Computed values

formula	space group	system	method	remark	result
breithauptite (NiSb)	-	-	TPSS	-	DOS near E$_{F}$ (about ±0.2 eV) 0.508 states/eV per atom; avg. Fermi velocity v$_{F}$ 6.765 10⁵ m/s
orthorhombic VMo$_{3}$S$_{2}$Te$_{6}$	Pmm2	+3% biaxial strain in the (010) plane	rev-vdW-DF2	-	volume per atom 25 Å^3/atom
trigonal ZnCd$_{3}$Se$_{2}$Te$_{2}$	P3m1	-3% uniaxial strain along [0001]	DFT (PBE)	-	softest optical mode frequency at q = 0 (negative if unstable) 21.88 cm⁻¹
trigonal Al$_{10}$WNb	P312	+1% biaxial strain in the (0001) plane	r2SCAN meta-GGA	-	lattice constant a 4.955 angstrom; c 8.878 angstrom; crystallographic density D$_{x}$ 4.807 g/cm^3; avg. NN distance r$_{NN}$ 2.753 angstrom; shortest W–neighbor distance in the first coordination shell 2.739 angstrom; distance from W to its farthest first-shell neighbor 2.861 angstrom
trigonal Al$_{2}$GaAs$_{2}$Sb	P3m1	-	DFT (PBEsol)	without LO-TO splitting	highest-frequency Γ mode without LO–TO splitting 365 cm⁻¹
trigonal MoNbSe$_{3}$S	P3m1	-3% biaxial strain in the (0001) plane	PBE+D3(BJ)	-	lattice constant a 3.223 angstrom; c 12.57 angstrom; crystallographic density D$_{x}$ 6.724 g/cm^3; avg. NN distance r$_{NN}$ 2.499 angstrom; shortest S–neighbor distance in the first coordination shell 2.435 angstrom; distance from S to its farthest first-shell neighbor 2.435 angstrom
monoclinic VRuO$_{4}$	P2$_{1}$/c	on the lattice of RuNbO4	LAK	-	magnetization M 0.5 Bohr magnetons per atom
monoclinic InScN$_{2}$	Cm	-	DFT (PBEsol)	-	lattice constant a 10.20 angstrom; cell length b 4.575 angstrom; c 9.122 angstrom; crystallographic density D$_{x}$ 6.540 g/cm^3; avg. NN distance r$_{NN}$ 2.243 angstrom; β (conventional cell) 116.3 °
InAlGa2N3P	Pm	-	DFT (PBE)	-	volume per atom 15 Å^3/atom
tetragonal In$_{5}$IrLa	P4/mmm	-0.8% biaxial strain in the (001) plane	DFT (PBE)	-	DOS near E$_{F}$ (about ±0.2 eV) 0.321 states/eV per atom; energy relative to the unstrained structure 1.315 meV per atom; average in-plane stress (σ$_{xx}$ + σ$_{yy}$)/2 (tensile > 0) -1.071 GPa
hexagonal Mo$_{2}$WTaC$_{4}$	P$\bar{6}$m2	-	AM05	-	DOS near E$_{F}$ (about ±0.2 eV) 0.302 states/eV per atom
hexagonal WTiN$_{2}$	P$\bar{6}$m2	P-6m2 order with 25% unlike pairs	r2SCAN meta-GGA	-	DOS near E$_{F}$ (about ±0.4 eV) 0.192 states/eV per atom; relative energy taking the P$\bar{6}$m2 atomic ordering with 8% unlike-species pairs as zero -192.0 meV per atom
InGa2PAs2	P3m1	-	DFT (PBE)	-	lattice constant a 4.107 angstrom; c 10.12 angstrom; crystallographic density D$_{x}$ 4.885 g/cm^3; avg. NN distance r$_{NN}$ 2.496 angstrom
monoclinic ZrO2	P21/c	+1.5% biaxial strain in the (001) plane	BLYP	doubtful	m$_{e}$* 1.54 m_e
rhombohedral Sn$_{2}$HgCaLi$_{4}$	R$\bar{3}$m	-	MACE-MPA-0 (machine-learned potential)	-	formation enthalpy -0.4 eV atom⁻¹
Ba3Al2Si2	Immm	+0.5% biaxial strain in the (001) plane	DFT-LDA	-	DOS near E$_{F}$ (about ±0.2 eV) 0.475 states/eV per atom